formula & symmetry & functional & remark & top zone-centre optical mode [cm-1] \\
\hline
La5SnTe4 & I4/m & DFT (PBEsol) & without LO-TO splitting & 153 \\
intermetallic Sc$_5$ZrIn$_4$ & P4/mmm & DFT (PBEsol) & without LO-TO splitting & 218 \\